At the DD-PBE0 on HSE06 geometries level, the Zr-Hf pair ($\mathrm{Zr_{Al}}$–$\mathrm{Hf_{Al}}$) in alpha-Al$_{2}$O$_{3}$ in R$\bar{3}$c, rhombohedral (charge -1, spin 1/2, about C1 symmetry, nucleus: Al with 6 O at 1.74 to 2.06 Å, 3.33 Å from the atom with the most spin, mean of 2 alike) shows an e²qQ/h of ²⁷Al of -10.3 MHz and a ∫(ρ↑ − ρ↓) dV over the atom's Voronoi cell of 0.003 electrons. At the DD-PBE0 on HSE06 geometries level, the Ti-Si pair ($\mathrm{Ti_{Al}}$–$\mathrm{Si_{Al}}$) in AlN (charge +1, spin 1/2, about C1 symmetry, nucleus: Al with 4 N at 1.88 to 1.89 Å, 3.14 Å from the atom with the most spin) shows an e²qQ/h of ²⁷Al of -1.79 MHz and a ∫(ρ↑ − ρ↓) dV over the atom's Voronoi cell of 0.003 electrons.